First-principles data

Rb₃AcNb₂O₈ (space group P-3m1)
functional: DFT (r2SCAN)
4p orbital population per Rb atom (occupied states): 5.9
band center ε_4p − E_VBM of occupied Rb states: -8.93 eV
6d orbital population per Ac atom (occupied states): 1.1
band center ε_6d − E_VBM of occupied Ac states: -2.06 eV
5f orbital population per Ac atom (occupied states): 0.5
band center ε_5f − E_VBM of occupied Ac states: -1.41 eV

Sc₅Sn₂Ge₂ (space group Cmce)
functional: DFT (r2SCAN)
ε″ (interband, 3 eV): 13
ε″ (interband, 5 eV): 10